* diamond(111), with one H on each top C atom, recoil ejection of C from the surface, out-of-plane outward kick to C, recoil energy 25.55 eV, surface bonds 4 C-C, 1.59 Å below the highest atom, 0.88 nm² cell, T 0 K, one MD run: r2SCAN molecular dynamics local moment μ_C (within atomic spheres, t = 39.54 fs) 1.12 μB, local moment μ_C (within atomic spheres, t = 51.78 fs) 1.10 μB, local moment μ_C (within atomic spheres, t = 63.2 fs) 1.10 μB
* unpassivated germanium (100) in the p(2×2) tilted-dimer structure, C atom (bonded to H, N and C; C-N 1.34 Å, C-C 1.41 Å) of intact adsorbed pyrrole, surface concentration Γ = 0.78 nm⁻²: PBEsol ΔSCF on r2SCAN+rVV10 geometries (remark: less sure, as electrons probably drifted into a level that the hole pulls down) C 1s binding energy (referenced to the vacuum level of the adsorbate-free surface, calibrated to one measured line) 290.31 eV
* hydroxylated hexagonal La2O3(0001), with 10.0 OH per nm², reaction O-H* + InMe3 → O-InMe2* + CH4 (first ligand exchange), 1.20 nm² cell: r2SCAN+rVV10 ΔE_ZPE of the intrinsic activation barrier (adsorbed state → TS) -0.06 eV, zero-point energy correction to the transition-state energy relative to the separated reactants -0.01 eV, ZPE(adsorbed state before reaction) − ZPE(separated reactants) 0.04 eV
* non-defect Zr-O bond near the interface of a-Al2O3 covered by a-ZrO2, 1.3 Å into the amorphous ZrO2 from interface 1, total charge 0, reaction: Zr-O + H2 → Zr-H + H-O: RPBE (remark: one path at one site in one model; not checked against measurements) relative energy of the initial state (zero: separated neutral site and H2 gas molecule) 1.60 eV, saddle-point energy relative to the neutral site and H2 at infinite separation 1.99 eV, EFS − E(site⁰) − E(H2, gas) 1.29 eV
* H loss from adsorbed HCOOH to give COOH* and H* on Rh(111) after preadsorption of 1.3 C5H5 per nm², supercell area of 1.57 nm²: optB88-vdW//rev-vdW-DF2 (remark: the same calculation in rev-vdW-DF2 missed its lab check on clean surfaces' barriers; the clean surface's cell may differ in width; the clean surface's value is doubtful) ΔEa,app (covered − clean), with gas-phase reference states -0.09 eV
* wurtzite AlN [#186], nitrogen vacancy complexed with aluminum-site lithium, charge -2, spin 1/2, about Cs symmetry, nucleus: Al with 3 N at 1.92 to 1.96 Å, 2.99 Å from the atom with the most spin, mean of 2 alike: HSE06 hybrid DFT (remark: the isotropic part lacks core polarization) smallest-magnitude principal value of the ²⁷Al hyperfine tensor 69.5 MHz, intermediate-magnitude principal component of A(²⁷Al) 73.6 MHz, largest-magnitude principal component of A(²⁷Al) 113 MHz
* 6-atom Nb cluster on the Cu(100) surface, lowest-energy isomer identified, without surface reaction: DFT (PBEsol) (remark: the same calculation in r2SCAN+rVV10 missed its lab check) energy gain per atom on clustering of isolated adatoms (positive if clustering is favorable) 2.06 eV, energy to remove one atom from the cluster as an isolated adatom 2.91 eV, energy per atom relative to the bulk metal 1.24 eV, energy required to break up into separate 4- and 2-atom clusters on the surface 1.76 eV, energy required to break up into separate 3- and 3-atom clusters on the surface 2.68 eV
* rutile O2Sn, tin-site tantalum complexed with tin-site aluminum, charge +1, spin 1/2, about Cs symmetry, nucleus: O with 1 Al at 1.93 Å and 2 Sn at 2.10 Å, 2.7 Å from the atom with the most spin, mean of 2 alike: r2SCAN on HSE06 geometries (remark: in a test radical the isotropic part was over 25% off the all-electron value) ¹⁷O A_iso -10.3 MHz, anisotropic ¹⁷O hyperfine coupling constant b (A∥ = a + 2b) -12.4 MHz